Task: estimate the LAK on r2SCAN geometries result for an H atom (neighbours In at 1.68 Å (which has 3 O); nearest O at 2.36 and 2.58 Å) at an O vacancy holding one H (charge 0; as H on metal; the missing O was bonded to 2 In and 1 Zn; nearest metals In at 1.9 Å, In at 2.3 Å, Zn at 2.4 Å, In at 3.2 Å and Zn at 3.3 Å) in reduced-density amorphous InGaZnO4 (ρ = 5.53 g cm⁻³) (remark: not checked against measurements; a learned potential made the glass; this form is never the stable one in HSE06).
Answer: Fermi contact term of the ¹H hyperfine interaction 80.6 MHz, principal ¹H hyperfine coupling constant of least magnitude 79.3 MHz, middle eigenvalue of the ¹H hyperfine matrix (ordered by magnitude) 79.6 MHz and ¹H hyperfine coupling tensor principal component (largest in magnitude) 83.1 MHz